Q: What does HSE06 give for the Si-for-C substitution in the near-interface region of the SiO2/4H-SiC(11-20) stack (0.5 Å into the 4H-SiC from interface 1, at a site bonded to 4 Si) (remark: one site in one model; a metastable level; includes a wider rearrangement of the stack; involves a charge that breaks a bond of the interface's own; this method missed its lab check)?
A: The E(+2/+1) − EV in terms of the 4H-SiC valence band edge is 0.88 eV, the EC − E(+2/+1) for 4H-SiC is 2.25 eV, the ε(+2/+1) − E_VBM, a-SiO2 is 3.29 eV, the EC − Et (+2/+1, a-SiO2) is 4.18 eV, the E(+1/0) − EV in terms of the 4H-SiC valence band edge is 0.82 eV and the EC − E(+1/0) for 4H-SiC is 2.31 eV.